First-principles data

[MACE-MPA-0 (machine-learned potential)] hcp rhenium, neutral V_{Re}, 36-atom cell, from the pure elements: formation energy = 3.20 eV
[hybrid DFT (HSE06)] strontium nitride fluoride, (11-20) slab, about 8 Å thick ({110} on the underlying cubic axes), with Br for the outermost F: computed electronic band gap = 1.50 eV